Simulation summary

Q: What does HSE06 give for Ni3Mo2Al (P4/mmm)?
A: The mean atomic volume is 12.4 Å³ per atom.

Q: What does PBEsol give for MgCu2HfTe4 (I-42m)?
A: The average electron effective mass is 0.43 m_e.